Computed values

Formula  Symmetry  Method  Unscreened plasma energy of free electrons [eV]  Least unscreened plasma energy over polarisations [eV]  Lowest plasmon [eV]  Plasmonic quality −ε1/ε2 at 633 nm  Sunlight absorbed by an opaque piece [%]  Daylight through a 10 nm film [%]
Cr4ZnGeC2  P-6m2, no. 187  r2SCAN meta-GGA  2.89  1.27  13.65  0.05  45  28